Computed values

| compound | system | method | remark | Morse-corrected vibrational frequency [cm^-1] |
|---|---|---|---|---|
| β-Si3N4(0001) with 6.0 NH2/nm² and 6.0 NH/nm² | band of the N-H stretch of hydrogen-bonded NH bonded to two Si (one mode per cell) at the reacting site after the step Ru(dmbd)(CO)3 → Ru(dmbd)(CO)2* + CO (dmbd = 2,3-dimethylbutadiene), 1.5 nm² cell | r2SCAN+rVV10 | such values missed their lab check in r2SCAN+rVV10; the product may have lower forms; rough for a hydrogen-bonded group | 3357 |
| hydroxylated α-Al2O3(0001), with 15.3 bridging OH per nm² | band of the O-H stretch of hydrogen-bonded OH bonded to two Al (one mode per cell) at the reacting site before the step Ru(chd)(CO)3 → Ru(chd)(CO)2* + CO (chd = 1,3-cyclohexadiene), 1.4 nm² cell | r2SCAN+rVV10 | such values missed their lab check in r2SCAN+rVV10; rough for a hydrogen-bonded group | 3375 |